Simulation summary

When a Ga atom (with a share of the trapped electrons; neighbours O at 1.84, 1.91 and 1.91 Å; nearest metal In at 2.64 Å; 1.71 Å from the defect) at an O vacancy holding one H (charge -1; as H on metal; the missing O was bonded to 1 In, 1 Ga and 1 Zn; nearest metals In at 1.6 Å, Ga at 1.7 Å, Zn at 2.5 Å, Zn at 2.7 Å and Ga at 3.7 Å) in amorphous InGaZnO₄ is calculated with HSE06 ΔSCF on r2SCAN geometries (remark: not checked against measurements; a learned potential made the glass; metals trap two of the electrons, and in HSE06 such forms are almost never as stable as charge +1; without the cell's charged background, about 0.2 eV higher per unit of positive charge), the ΔBE(Ga 2p) relative to the Ga mean in the defect-free film is -0.14 eV.